{"formula": "CdZn₄Te₅", "sg": "#160", "xc": "r²SCAN", "enthalpy of formation [eV atom⁻¹]": -0.6}